First-principles data

- Li2CuPO4 (space group Pmn21): DFT (r2SCAN) calculated minimum vertical gap between the valence and conduction bands 2.19 eV
- GeO5Ra3 (space group I4/mcm), non-spin-polarized: DFT (r2SCAN) calculated minimum vertical gap between the valence and conduction bands 2.98 eV